## Ag(111)/ZrO2(100) (polar orthorhombic hafnia type) interface
r2SCAN+rVV10 with HSE06 band edges results
electron barrier: 1.22 eV

## F-43m AgI(111)A covered by P6_3/mmc Re(10-10), fit 3
r2SCAN+rVV10 with HSE06 band edges results
remark: this method failed a lab check: a barrier's change between two metals on one substrate
electron barrier: 1.11 eV
hole barrier: 1.17 eV

## TaSi2 in contact with AlGaSb2(001)
r2SCAN with HSE06 band edges results
remark: this method failed a lab check: a barrier's change between two contacts on one III–V crystal; this method failed a lab check: a barrier's change between two nitrides or other such compounds on Si or Ge
electron barrier: 0.508 eV
hole barrier: 0.340 eV

## Sr in contact with GaSb(110)
r2SCAN with HSE06 band edges results
remark: this method failed a lab check: a barrier's change between two contacts on one III–V crystal; this method failed a lab check: a barrier's change between two nitrides or other such compounds on Si or Ge
electron barrier: 0.436 eV
hole barrier: 0.102 eV